LDA predicts that Ni3Cu (space group P4/mmm) has a density of states within about 0.2 eV of the Fermi level of 1.351 states/eV per atom, a mean Fermi velocity of 2.263 10⁵ m/s, a spin polarisation near the Fermi level of -70.27 % and a largest spin moment on one atom of 0.591 μB.
GFN1-xTB (tight binding) gives rhombohedral Ge4C (space group R3m, #160) ((0001)-plane biaxial strain: +3%, cell clamped out of plane) a density of states within about 0.2 eV of the Fermi level of 0.143 states/eV per atom, an energy relative to the unstrained cell of 19.95 meV/atom and a mean in-plane stress, positive in tension of 5.489 GPa.
PBEsol gives monoclinic AgRhCu3 (space group P2/m, #10) a theoretical band gap of 0.0 eV.
DD-RSH-CAM predicts that trigonal GaGeO3 (space group P-31m, #162) has a theoretical smallest direct gap of 5.218 eV.
HSE06 predicts that VCuZn6 (space group P4/mmm) has a formation energy of 0.0 eV per atom.
HSE06 predicts that monoclinic ordered Pb2CdS1.5Se1.5 (space group C2/m, #12) has a theoretical band gap of 1.2 eV.
r²SCAN predicts that monoclinic K2HSeI (space group P21/m, #11) has an electron effective mass of 0.37 electron masses.
PBEsol+D3(BJ) gives tetragonal RbSr2Ca3 (space group P4/mmm, #123) a formation energy of 0.1 eV per atom.
r²SCAN predicts that rhombohedral B3AlAsSb3 (space group R3m, #160) has a formation energy of 0.3 eV per atom.
LDA gives hexagonal CeSH (space group P63/mmc, #194) a density of states within about 0.2 eV of the Fermi level of 2.103 states/eV per atom, a spin polarisation near the Fermi level of 79.28 % and a largest spin moment on one atom of 0.799 μB.
HSE06 gives tetragonal ScCu2O4 (space group I41/a, #88) a theoretical band gap of 0.0 eV.
r²SCAN predicts that monoclinic ordered KAuSe0.25S0.75 (space group Pm, #6) has a density of 4.898 g/cm³, a mean distance to the nearest neighbour of 2.610 Å, a lattice constant a of 5.899 Å, a lattice constant b of 6.135 Å, a lattice constant c of 10.49 Å and a β of the conventional cell of 90.63 °.
r2SCAN+SOC predicts that trigonal V3WGa2C2 (space group P3m1, #156) has a volume of 12 Å³ per atom.
PBEsol predicts that tetragonal SrRuP (space group P4/nmm, #129) (-2.4% (001) biaxial strain) has a density of states within about 0.2 eV of the Fermi level of 0.561 states/eV per atom, an energy relative to the unstrained cell of 14.70 meV/atom and a mean in-plane stress, positive in tension of -4.306 GPa.
HSEsol gives Ti4Zn (space group I4/mmm) (+1.2% biaxial strain in the (100) plane) a density of states within about 0.2 eV of the Fermi level of 0.770 states/eV per atom, an energy relative to the unstrained cell of 4.030 meV/atom and a mean in-plane stress, positive in tension of 3.106 GPa.
PBEsol gives orthorhombic TaMoCo2 (space group Pmmm, #47) a density of states within about 0.2 eV of the Fermi level of 0.946 states/eV per atom, a shear modulus (Hill average) of 85.63 GPa, a Young's modulus (Hill average) of 231.6 GPa, a Drude plasma energy (mean over directions) of 6.399 eV, a resistivity times mean free path, ρλ (mean over directions) of 5.971 10⁻¹⁶ Ω m² and a Poisson's ratio (Hill average) of 0.352.
r²SCAN predicts that orthorhombic ordered CaSe0.25Te0.75 (space group Cmmm, #65) (under uniaxial strain of +3% in the [010] direction) has a theoretical smallest direct gap of 1.998 eV.
PET-OMAD-S (machine-learned potential) predicts that trigonal Ti2RuAl3 (space group P3m1, #156) (remark: doubtful: the cell is unstable against strain in DFT) has a shear modulus (Hill average) of 38.62 GPa, a Young's modulus (Hill average) of 104.3 GPa, an elastic constant C11 of 170.7 GPa, an elastic constant C12 of 90.62 GPa, an elastic constant C13 of 69.22 GPa and an elastic constant C33 of 252.7 GPa.
r2SCAN+D3(BJ)-ATM+SOC predicts that rhombohedral ZrTe2 (space group R-3m, #166) (pressurized to 3 GPa) has a volume of 29 Å³ per atom.
PET-OMat-S (machine-learned potential) gives tetragonal Zr8Co2FeNi (space group P422, #89) a volume of 19 Å³ per atom.
r²SCAN predicts that CoNiSn4 (space group R-3m) has a volume of 20 Å³ per atom.
LAK gives VMo2N3 (space group R32) a density of states within about 0.2 eV of the Fermi level of 0.543 states/eV per atom.
PBEsol predicts that trigonal RbNiSbF6 (space group P3, #143) (remark: doubtful) has a hole mass (harmonic mean over directions) of 7.187 m_e.
r²SCAN gives LaAl2Ge2 (space group P-3m1) a lowest optical phonon at the zone centre (negative if imaginary) of 101.1 cm⁻¹.
LDA gives orthorhombic Mn2B2Si (space group Cmmm, #65) (-0.8% (001) biaxial strain) a density of states within about 0.2 eV of the Fermi level of 0.510 states/eV per atom.
r²SCAN predicts that rhombohedral ordered MgSe0.5Te0.5 (space group R-3m, #166) (under uniaxial strain of -0.5% in the [1-100] direction) (remark: doubtful: the differences between the cells may be largely numerical noise or rounding) has a mean lattice thermal conductivity at 300 K of 2.584 W/(m K) and a mean lattice thermal conductivity at 300 K with a single isotope of each element of 2.617 W/(m K).
mTASK gives monoclinic ZnAl2SeS3 (space group Cm, #8) a theoretical smallest direct gap of 4.506 eV.
HSE06+BSE predicts that rhombohedral LiKO (space group R3m, #160) has a binding energy of the lowest direct exciton of 0.748 eV, an energy of the lowest bright exciton of 2.652 eV and a refractive index at 589 nm with excitons of 2.029.
r²SCAN predicts that rhombohedral ordered Cd0.5Zn0.5Se (space group R3m, #160) (+2% (0001) biaxial strain) has a volume of 26 Å³ per atom.
vdW-DF-C09 predicts that triclinic Na2LiInBr2Cl4 (space group P1, #1) has a formation energy of -1.9 eV per atom.
r2SCAN+D3(BJ)-ATM predicts that monoclinic Ca2NbN3 (space group C2/c, #15) has an electron effective mass of 0.53 electron masses.
PBEsol gives rhombohedral BaAl2SnO6 (space group R-3, #148) a mean electronic relative permittivity of 3.231, a long-wavelength refractive index (mean over directions) of 1.798 and a birefringence (extraordinary less ordinary index) of -0.045.